First-principles data

HSE gives the Mg3ZrCu4(10-10) surface (R-3m, no. 166) (thickness t = 3.8 Å) an electronic DOS in a window of about ±0.2 eV centered on the Fermi energy of 0.554 states/eV per atom.
HISS gives ScV4Ru5 (P4/mmm) an electronic DOS in a window of about ±0.2 eV centered on the Fermi energy of 0.750 states/eV per atom.
LDA gives a 2D slab of TiZrTaSe6 (R3, no. 146) (2 layers thick) an electronic DOS in a window of about ±0.2 eV centered on the Fermi energy of 0.459 states/eV per atom.
HSE predicts that the SrCuZnGe2(100) surface (P4/nmm, no. 129) (thickness t = 4.3 Å) (remark: doubtful) has an electronic DOS in a window of about ±0.2 eV centered on the Fermi energy of 0.296 states/eV per atom.
HSEsol gives Sc2CuS (Cmcm, no. 63) an electronic DOS in a window of about ±0.2 eV centered on the Fermi energy of 0.395 states/eV per atom.
GGA-PBEsol gives the TaW5Mo6(001) surface (Immm, no. 71) (thickness t = 20.1 Å) (remark: doubtful) an electronic DOS in a window of about ±0.2 eV centered on the Fermi energy of 0.606 states/eV per atom.
r2SCAN+D3(BJ) predicts that a 2D slab of La2SeSTe4 (Amm2, no. 38) (layer number N = 1) has an electronic DOS in a window of about ±0.2 eV centered on the Fermi energy of 0.161 states/eV per atom.
rMS-RPBEl predicts that the Ir4RhAl5(110) surface (P4/mmm, no. 123) (thickness t = 4.2 Å) has an electronic DOS in a window of about ±0.2 eV centered on the Fermi energy of 0.706 states/eV per atom.
r2SCAN+rVV10 predicts that the (010) surface of HfTiV2O8 (Cmmm) (9.9 Å film) has an electronic DOS in a window of about ±0.2 eV centered on the Fermi energy of 0.217 states/eV per atom, a spin polarization ratio near the Fermi energy of 100 % and a largest local magnetic moment (spin contribution) of 1.111 Bohr magnetons.
GGA-PBEsol predicts that the Hf2ZnSi(100) surface (P2_1/m, no. 11) (thickness t = 9.9 Å) has an electronic DOS in a window of about ±0.2 eV centered on the Fermi energy of 0.746 states/eV per atom.
HSE12s predicts that a thin film exposing the (100) face of La3Pd (approximately 7 Å thick, with Y on the outermost La sites) has an electronic DOS in a window of about ±0.2 eV centered on the Fermi energy of 1.001 states/eV per atom.
r2SCAN-L predicts that Sc5Ag4Al (P4/mmm, no. 123) has an electronic DOS in a window of about ±0.2 eV centered on the Fermi energy of 0.735 states/eV per atom.